DFT results

HSE06 predicts that SrCs2F4 (I4/mmm, tetragonal) (+0.5% (001) biaxial strain) has a calculated smallest direct gap of 7.609 eV, an energy relative to the unstrained cell of 0.242 meV/atom and a mean in-plane stress, positive in tension of 0.318 GPa.
PET-OMat-S (machine-learned potential) predicts that AuNi2CuN (P4/mmm, tetragonal) has an energy of formation of -0.01 eV/atom.